DFT results

Co7Pd2Ni (space group P3m1) was studied in EAM (force field), where its Voigt–Reuss–Hill shear modulus equals 57.34 GPa, its VRH-averaged elastic modulus E equals 155.1 GPa, its c11 equals 256.8 GPa, its c12 equals 154.4 GPa, its c13 equals 117.6 GPa and its c33 equals 284.5 GPa.
ordered In0.8Al0.2P0.2As0.8 (space group I-4m2) was studied in PET-MAD-S 1.6 (machine-learned potential) (remark: without LO-TO splitting), where its highest phonon wavenumber at q = 0 (without LO–TO splitting) equals 358 cm⁻¹.
Ta2Nb5 (space group I4/mmm) was studied in PBEsol (remark: without LO-TO splitting), where its highest phonon wavenumber at q = 0 (without LO–TO splitting) equals 217 cm⁻¹.
A (11-20)-oriented surface of La2IrAg (space group R-3m) (d_slab = 12.6 Å) was studied in r2SCAN+SOC, where its surface energy per unit area equals 1.0 J/m2.
Within HSE12s, a (1 0 0)-oriented surface of Mn2CoAl2B2 (space group Cmmm) (d_slab = 4.3 Å) is found to have a work function φ of 4.3 eV.
Pd_Ni in RhCo3Ni2Al6 (space group Fmmm) (site fraction 1/4) was studied in PBEsol, where its DOS within ~0.4 eV of EF equals 0.534 states/eV per atom and its largest atomic spin magnetic moment equals 0.408 μB.
Within HSE06, a (0 1 0)-oriented surface of ZnGePAs (space group Cc) (d_slab = 11.8 Å) is found to have a calculated E_gap of 1.2 eV.
TaCo4Ga3 (space group I4/mmm) was studied in r2SCAN, where its ΔEf equals -0.3 eV per atom.
Zn substituting for Cr in C11b Cr2Al (space group I4/mmm) (1 in 18) was studied in HSE06, where its energy of substitution equals -0.1 eV.
In18Ga6SbSe23 (space group P31m) was studied in r2SCAN+D3(BJ) (remark: doubtful), where its largest atomic spin magnetic moment equals 0.034 μB.
A (1 1 0)-oriented surface of cesium hexachlororuthenate(IV) (space group Fm-3m) (d_slab = 7.2 Å) was studied in r2SCAN+D3(BJ), where its electron affinity equals 5.5 eV.
Sc3SeS2 (space group Immm) was studied in r2SCAN+SOC, where its DOS within ~0.2 eV of EF equals 0.535 states/eV per atom.
Within HSE06, a (001) slab of ScHfNi (approximately 8 Å thick, indexed in the ordered unit cell, with Ti on the outermost Sc sites) is found to have a net magnetic moment μ of 0.2 Bohr magnetons per atom.
Within r2SCAN, MgPt4Ni4 (space group I4/mmm) (remark: doubtful) is found to have a bulk modulus B0 of 194 GPa.
Within PET-OMat-S (machine-learned potential), Y3Ag3Si2Ge (space group P-62m) is found to have a ΔEf of -0.6 eV per atom.
Y3MnAl3SiGe (space group P-6) was studied in MS2, where its mean atomic volume equals 19 Å³/atom.
Ti5W (space group Cmmm) was studied in r2SCAN-L, where its DOS within ~0.4 eV of EF equals 1.473 states/eV per atom.
Cs2MoOF5 (space group I4mm) was studied in rMGGAC, where its largest atomic spin magnetic moment equals 0.910 μB.
Within HSE06, As_C in Y2CS (space group P63/mmc) (site fraction 1/8) (remark: doubtful: it includes the strain energy of another functional's geometry) is found to have an energy of substitution of -1.5 eV.
A (0 1 0)-oriented surface of Sr2SnO2S2 (space group C2/m) (d_slab = 3.8 Å) was studied in HSE06, where its electron affinity equals 3.0 eV.
Cd substituting for Zn in Ir3ZnGa2 (space group P4/mmm) (1 in 4) was studied in PBEsol, where its DOS within ~0.4 eV of EF equals 0.214 states/eV per atom.
Within r2SCAN, CdSn4Se5 (space group I4/m) is found to have a mean atomic volume of 27 Å³/atom.
Within LDA, the (010) surface of AuCu4 (space group Immm) (7.1 Å film) is found to have a calculated E_gap of 0.0 eV.
Within PBEsol, As_Sn (4-fold site) in La2Rh4GaSn3 (space group C222) (site fraction 1/9) is found to have an energy of substitution of -0.9 eV.
Within HSE06, Cd_Ta in trirutile-type nickel tantalate (site fraction 1/8) (remark: doubtful) is found to have a calculated largest gap near EF of 0.823 eV.
Se_P in a sheet of CaPS3 (site fraction 1/6) was studied in r2SCAN, where its net μ_spin per cell equals 1 μB.
Within SevenNet-0 (machine-learned potential), CaIn2PbBr6 (space group R3) is found to have a c44 of 6.83 GPa, a Poisson's ratio (Hill) of 0.392, a polycrystalline P-wave velocity of 2.620 km/s, a transverse acoustic velocity vT in polycrystalline form of 1.106 km/s and a Debye temperature ΘD from the average sound velocity of 111.1 K.
Cu2SnS2Se (space group Cmc21) was studied in PBEsol, where its mean atomic volume equals 21 Å³/atom.
A two-dimensional crystal of lead(II) oxide (space group P63mc) (4L) was studied in r2SCAN+rVV10, where its cleavage energy equals 0.3 J/m2.
A neutral thorium-on-barium antisite defect in BaThP2O8 (space group C2/c) (cell size N_atoms = 48) was studied in mTASK, where its calculated largest gap near EF equals 5.264 eV and its calculated energy gap between occupied and unoccupied states equals 0.537 eV.
Nb2CoIrPb2 (space group P-4m2) was studied in LDA, where its mean atomic volume equals 19 Å³/atom.
Within PBEsol, neutral Zn_Cu (site 2 of 2) in Cu6ZnAl (space group P-6m2) (periodic cell with 24 atoms) is found to have a DOS within ~0.4 eV of EF of 0.298 states/eV per atom.